Simulation summary

## L10 AlMn, isolated Rh solute atom
r2SCAN results
remark: it replaces Mn; with a chemical potential of -0.49 eV for the replaced atom
solution energy E_sol (elemental solute reference): -1.68 eV

## calcite-type ScBO₃, Zr replacing Sc
HSE06 results
donor level (+/0) above Ev: 5.35 eV
donor level (+/0) below Ec: 0.95 eV

## ZnCd₂MgSe₄ (space group I-4), Li replacing Cd, site 2c at 0 0.5 0.25, in the growth that favours it most
r2SCAN+rVV10 with HSE06 band edges results
remark: further charges may be stable
formation energy (EF = Eg/2): 0.31 eV

## monoclinic CuF₂, (110) slab, terminated by a half-occupied layer of F, with a half-occupied layer of Cu, a half-occupied layer of F and Cu beneath, from the bulk band edges
HSE06 results
E_vac − E_VBM: 9.0 eV

## wolframite-type TaGaO₄ (space group P2/c), O vacancy diffusion, ion charge: -2, path: the easiest
r2SCAN on a learned potential's paths results
diffusion energy barrier: 1.31 eV

## SnO2 (space group P42/mnm), H migration by the interstitial mechanism, rutile, charge +1
r2SCAN results
migration energy (Em) parallel to [0 0 1]: 0.76 eV
migration barrier ΔEm in all three dimensions (upper limit): 1.40 eV

## Ba4RhAu (space group C2/c)
r2SCAN+rVV10 results
E_exfol: 34.6 meV/Å^2
exfoliation energy: 169 meV/atom
monolayer DOS at EF: 0.48 per eV per atom
monolayer WF: 2.38 eV
layer thickness d (between outermost atomic centres): 6.77 Å

## Ti₂ScN₃ (space group Immm), (011) slab, terminated by a half-occupied layer of Sc, with N beneath
r2SCAN results
work function φ: 2.1 eV

## SmSr₂SbO₆ (space group P2₁/c), Sb on the Sm site
r2SCAN with HSE06 band edges results
remark: further charges may be stable; 4f levels left out
transition level (2+/0) above Ev: 2.99 eV
transition level (2+/0) below Ec: 2.64 eV

## ilmenite-type LiNbO3 (space group R-3), (0001) surface, ending in Li over 3 O
r2SCAN results
out-of-plane displacement of outer lithium atoms (positive away from the slab centre): -0.54 Å

## SnTe0.5Sb0.5 (space group Fm-3m), random alloy
r2SCAN+rVV10 results
mean first-shell distance R for Sn–Te pairs: 3.13 Å
mean first-shell distance R for Sn–Sb pairs: 3.06 Å

## olivine-type Ca₂SiS₄, (100) slab, Ca-terminated, with 2 S beneath
r2SCAN results
filled surface-state level above Ev: 0.82 eV
mean tensile surface stress (τ11 + τ22)/2: -1.5 N/m

## Mo₃Ta₃N₄ (space group P4mm), (101) slab, TaMo-terminated, with 2 N beneath and, on the other side, terminated by 2 Ta, with 2 N beneath
r2SCAN results
mean E_surf: 3.24 J/m^2
azimuthally averaged mean surface stress (tensile > 0): 2.4 N/m

## IrTe₆Br₃ (space group R-3c), S replacing Br
r2SCAN+rVV10 with HSE06 band edges results
remark: further charges may be stable
number of unpaired electrons per defect of charge 0: 1
number of unpaired electrons per defect of charge -1: 0.00

## Sr2Bi2O5 (space group P21/m), F on O's site, site 4f at 0.19 0.51 0.93
r2SCAN with HSE06 band edges results
no-phonon line energy for hole trapping by the defect in charge state 0: 2.66 eV
lattice reorganization energy λ (h⁺ capture, initial q = 0): 1.18 eV
average phonon energy for hole capture in charge state 0: 33 meV
classical barrier ΔEb for non-radiative hole capture in the 0 charge state: 0.46 eV
luminescence peak if a centre of charge 0 captures a hole radiatively: 1.47 eV
spectral width of the emission at T = 300 K (h⁺ capture, initial q = 0): 0.62 eV

## Au₂O₇Se₂ (space group Pba2), Au self-interstitial, in equilibrium with the phases into which the crystal would decompose
r2SCAN+rVV10 with HSE06 band edges results
formation energy (EF = Eg/2): 1.57 eV